First-principles data

DFT (PBEsol) gives wurtzite AlN a conduction-band effective mass of 0.30 mₑ.